DFT results

We ran r²SCAN on a random alloy of Cu2ZnSn0.25Ge0.75S4 (space group Pmn21) and found that its volume per atom is 18.9 Å³ per atom.
When the scandium vacancy adjacent to an aluminum atom occupying a scandium lattice site in cubic Sc2O3 is calculated with PBE0 (remark: the host may rearrange around Al_Sc–v_Sc(+2); the host may rearrange around Al_Sc–v_Sc(+1)), the (+2/+1) double donor level above the valence band is 1.10 eV.
We ran r²SCAN with HSE06 band edges on interstitial hydrogen in trigonal silver scandium sulfide (AgScS2) (space group No. 164) (at the chemical potential limit most favorable to the defect) and found that its ΔEf(q = +1) with the Fermi energy at the VBM is 0.67 eV and its ΔEf(q = -1) with the Fermi energy at the VBM is 3.38 eV.
We ran r²SCAN with HSE06 band edges on the oxygen vacancy in hexagonal Y2O2S and found that its unpaired electron number in the q = +2 state is 0.00, its unpaired electron number in the q = +1 state is 1, its unpaired electron number in the q = 0 state is 0.00 and its unpaired electron number in the q = -1 state is 1.
We ran r²SCAN on the neutral vanadium vacancy in tetragonal vanadium germanide (V5Ge3) (space group No. 140) (16k position, fractional coordinates 0.08, 0.23, 0, V-rich chemical potentials) and found that its unrelaxed E_form is 2.17 eV and its change in net magnetic moment is 2.4 μ_B.
We ran r²SCAN+U on a random alloy of Ti0.5In1.5O3 (space group C2/c) and found that its alloy formation energy relative to the end members is 21.2 meV/atom, its alloy interaction parameter is 0.282 eV per shared site, its crystallographic density Dx is 6.57 g/cm^3 and its unit-cell volume increase over the Vegard value is 0.6 %.
When HgNpCl5 (space group P-1) is calculated with r²SCAN+rVV10, the volume per atom is 29.8 Å³ per atom.
When Se on I's site in BiI3 (space group P-31m) is calculated with r²SCAN+rVV10 with HSE06 band edges, the spectral width of the emission at room temperature (e⁻ capture, initial q = 0) is 0.40 eV.
We ran r²SCAN with HSE06 band edges on a niobium atom occupying a tungsten lattice site in wolframite-type WMgO4 (space group No. 13) and found that its (0/-1) acceptor level above the valence band is 1.15 eV and its (0/-1) acceptor level below the conduction band is 3.70 eV.
When monoclinic zinc tantalum oxide (Zn3Ta2O8) (space group No. 15) is calculated with r²SCAN, the heat of formation is -2.44 eV atom⁻¹.
When the (101) surface of Sc3FeC4 (space group Immm) (ending in Sc over Sc and 2 C) is calculated with r²SCAN, the vacuum work function is 3.19 eV.
When an aluminum atom occupying a germanium lattice site in stannite CdCu2GeTe4 (at the chemical potential limit most favorable to the defect) is calculated with r²SCAN+rVV10 with HSE06 band edges, the ΔEf(q = 0) with the Fermi energy at the VBM is 0.48 eV and the ΔEf(q = -1) with the Fermi energy at the VBM is 0.51 eV.
We ran r²SCAN with HSE06 band edges on a sulfur atom occupying an oxygen lattice site in β-SbO2 (space group No. 15) (8f site, fractional coordinates 0.19, 0.45, 0.68) and found that its unpaired electron number in the q = +4 state is 0.00, its unpaired electron number in the q = +3 state is 1, its unpaired electron number in the q = +2 state is 2, its unpaired electron number in the q = +1 state is 1, its unpaired electron number in the q = 0 state is 0.00 and its unpaired electron number in the q = -2 state is 0.00.
When a (0 1 -1)-oriented surface of triclinic K2Cu3Se4O12 (space group No. 2) (terminated by O over Se, from the bulk band edges) is calculated with HSE06, the VBM depth below vacuum is 7.06 eV.
When a (1 1 0)-oriented surface of tetragonal Ga2GeSe (space group No. 122) (terminated by Ga over GeSe, from the bulk band edges) is calculated with r²SCAN, the electron affinity is 4.25 eV.
We ran r²SCAN on the neutral oxygen vacancy in T-CuLa2O4 (space group No. 139) (O-rich chemical potential, lattice site 4c, frac. coords. [0, 0.5, 0]) (remark: Another defect let the crystal relax to a form that is 3 meV per atom lower, so the crystal is unstable at 0 K, and these numbers are for the undistorted form) and found that its unrelaxed E_form is 3.78 eV and its change in net magnetic moment is 0.0 μ_B.